Simulation summary

Within DFT (r2SCAN), tetragonal intermetallic MnCoAl2 in I4/mmm is found to have a ΔEf of -0.35 eV atom⁻¹.
Within r²SCAN+rVV10, orthorhombic PtSi2P4 in Pca21 is found to have a total magnetic moment per atom of 0.00 Bohr magnetons per atom.
triclinic lanthanum magnesium nickel nitride LaMgNiN3 in P-1 was studied in DFT (r2SCAN), where its ρ equals 4.82 g/cm3, its formation energy with respect to competing phases equals 55 meV per atom and its cohesive energy (E_coh) equals 4.84 eV atom⁻¹.
monoclinic Fe3PS6 in Cm was studied in r²SCAN+rVV10, where its m_net per magnetic atom (spins free to rotate) equals 0.00 Bohr magnetons.